Computed values

4H-SiC, pair made of a silicon-on-carbon antisite and oxygen in an interstitial position, 4H polytype, charge +1, spin 1/2, on the quasi-cubic site of C, about C1 symmetry, nucleus: Si with 1 O at 1.65 Å and 3 C at 1.85 to 1.86 Å, 2.79 Å from the atom with the most spin / PBEsol on HSE06 geometries (remark: this charge is never the stable one; the isotropic part lacks core polarization) / Si-29 contact hyperfine constant -47.7 MHz / anisotropic ²⁹Si hyperfine constant b (A∥ = a + 2b) -5.97 MHz
HfO2 (Pca21), pair made of nitrogen on the oxygen site and nitrogen on the oxygen site, charge +3, spin 1/2, on the O site with 3 Hf at a mean 2.10 Å and the O site with 4 Hf at a mean 2.18 Å, about C1 symmetry, nucleus: O with 4 Hf at 2.14 to 2.28 Å, 4.39 Å from the atom with the most spin / DD-PBE0 on HSE06 geometries (remark: the electron may be partly the host's own; the sign means little, as η is near 1) / electric quadrupole interaction constant eQV_zz/h of O-17 -0.63 MHz
reaction 1/3 [CuCl]3(g) + 1/6 (CH3)3CNH2(g) → Cu(s) + 1/6 CH3CCH(g) + 1/6 HCN(g) + HCl(g) / CCSD(T) with measured sublimation enthalpies / enthalpy of reaction at 298 K 0.87 eV
Si2N2O (Cmc21), Mn on Si's site, charge 0, spin 3/2, about C1 symmetry, nucleus: N with 2 Si at 1.73 Å and 1 Mn at 1.81 Å, 1.81 Å from the atom with the most spin / HSE06 / integrated p spin density inside the atomic PAW sphere -0.048 electrons
Si(100)-(2×1) with every dimer capped by one OH and one H, the OH groups aligned on one side of the row, C atom (in C7H6O; bonded to H and 2 C; one of 5 alike) of reacted benzaldehyde (inserted into a surface Si-Si bond), coverage 0.85 × 10¹⁴ cm⁻² / r2SCAN ΔSCF on r2SCAN+rVV10 geometries (remark: not checked against measurements; the surface is metastable, as it has a lower form; other products may be lower) / core-level C 1s binding-energy shift (relative to C bonded to H and 2 C in gaseous benzaldehyde, a mean over 5 such atoms) -1.74 eV / initial-state part of the C 1s shift (relative to C bonded to H and 2 C in gaseous benzaldehyde, a mean over 5 such atoms) -0.57 eV / final-state (screening) part of the C 1s shift (relative to C bonded to H and 2 C in gaseous benzaldehyde, a mean over 5 such atoms) -1.17 eV
TaN (P-62m), interstitial Ag / optB86b-vdW on r2SCAN geometries (remark: not checked against measurements; may not be converged with the cell's size; it pushes an atom of N off its site) / solution energy of Ag relative to bulk Ag 9.82 eV
amorphous In-Ga-Zn oxide (In:Ga:Zn = 10:1:1), In atom (bonded to 6 O; 2.60 Å from the defect) at an O vacancy holding two H (charge +2; as one H on metal and a hydroxyl; the missing O was bonded to 2 In and 1 Ga; nearest metals Ga at 1.8 Å, In at 2.0 Å, In at 2.3 Å, In at 3.2 Å and In at 3.5 Å) / HSE06 on r2SCAN geometries (remark: such values missed their lab check, which had only other elements; a learned potential made the glass) / nuclear quadrupole interaction constant C_Q(¹¹⁵In) -120 MHz
unsupported (001) nanosheet comprising 6 cationic layers of m-ZrO2 (P21/c), 2×1 supercell, non-passivated, 2 Lu_Zr and 1 V_O in each 54 Å² cell, dopants placed in the interior (middle) layers / one-shot HSE06 on r2SCAN+rVV10 orbitals and geometries (remark: not checked against measurements; the doped film is only metastable) / E_sol, Lu from bixbyite Lu2O3, monoclinic ZrO2 given off 0.572 eV per Lu
vacant O site in amorphous In–Al oxide (In:Al = 2:1), mean across sites / r2SCAN + transition-state theory (remark: a learned potential made the glass; not checked against measurements; leaves out hops that are too fast for the theory, which lowers the mean) / lg(k/s⁻¹) of lowest-barrier vacancy hopping at 400 °C in charge state +2 8.9
monoclinic ZrO2(010) between TiN(001) electrodes with 5.5 more O per nm², O atom (bonded to 1 C at 1.30 Å, 1 Ti at 2.08 Å and 1 Zr at 2.18 Å; bonded to the added C; 1.7 Å into the monoclinic ZrO2(010) from the electrode's outer plane) at interstitial C (1.3 Å outside the electrode's outer plane) in a stack / LAK ΔSCF on r2SCAN geometries (remark: atoms' shifts narrowly missed their lab check; one small model of the interface; the shift's zero is unsure by a few tenths of an eV) / O 1s core-level binding-energy shift ΔEB from the mean peak position 3 to 5.5 Å from the metal in monoclinic ZrO2(010) with the defect absent 2.20 eV
CuAu-type GaInAs2, pair made of tin on the indium site and a missing indium atom, In and Ga in alternate (001) planes (the real alloy is mostly random), charge -2, atom: Sn with 4 As at 2.61 to 2.65 Å, part of the defect / PBEsol ΔSCF on r2SCAN geometries (remark: such values missed their lab check, which had only other elements; one k-point can split like atoms by about 0.3 eV) / Sn 3d core-level shift with respect to Sn_In in the +1 charge state -0.72 eV
Al3Ni2 (P-3m1), randomly placed C atoms on Ni sites, concentration 15% on the nickel sublattice, 6.0 per 100 sites overall / PBEsol (remark: many defects may have changed form on relaxing; a cell changed shape, which a film might not allow) / shortest C–C distance 3.06 Å / shortest C–Ni distance 2.06 Å / shortest C–Al distance 1.95 Å / shortest Ni–Ni distance 2.55 Å / shortest Ni–Al distance 2.29 Å / shortest Al–Al distance 2.55 Å
4H polytype of SiC (P6₃mc) with beryllium substituted for 2.78% of its silicon atoms (1.3×10²¹ dopants per cm³), neutral dopants repeated periodically, hexagonal (h) site with 4 C neighbors, r2SCAN lattice constants of the undoped host, site symmetry 3m / r2SCAN (remark: the same calculation in HSE06 missed its lab check; another form is close in energy, and other methods may prefer it) / relative SOC shift of the hole optical mass in the pristine crystal under equivalent rigid-band hole doping 0.0 %
amorphous InGaZnO_x (In/Ga/Zn molar ratio 1/4/1), O atom (bonded to 1 In and 2 Ga; 3.55 Å from the defect) at interstitial H (charge +1; as a hydroxyl; nearest metals Ga at 2.4 Å, Ga at 2.4 Å, Ga at 2.8 Å, Zn at 2.9 Å and Ga at 3.0 Å) / HSE06 on r2SCAN geometries (remark: such values missed their lab check; a learned potential made the glass) / nuclear quadrupole coupling constant C_Q of ¹⁷O 6.31 MHz
bare Al(111), band of the Al-Cl stretch of Cl bonded to Al and Mo (3 modes per cell) at the reacting site after the step MoOCl4 → MoOCl3* + Cl*, 1.1 nm² cell / PBEsol (remark: not checked against measurements; the product may have lower forms) / IR band intensity per simulation cell (electric field along the surface normal) 11 km/mol
Si(OH)3-OAs(OH)2 + H2PO4⁻ reaction in water (Si–O cleavage, cluster model of arsenic-doped oxide), 3 additional explicit water molecules, 1 M etchant, associative mechanism / LC-ωPBE-D3(BJ)/SMD//B3LYP-D4 (remark: this method missed its lab check) / reactant-complex free energy at 25 °C, referenced to the free reactants -0.3 kJ/mol / ΔG_TS1 relative to the sum of the isolated reactants (Si–O bond making, T = 25 °C) 42.8 kJ/mol / Gibbs energy of the addition intermediate at 25 °C measured from the isolated reactants 29.7 kJ/mol / ΔG(TS2, Si–O cleavage + H transfer) vs. separated reactants at 25 °C 51.7 kJ/mol / Gibbs free energy of the product complex relative to the separated reactants at 25 °C -2.1 kJ/mol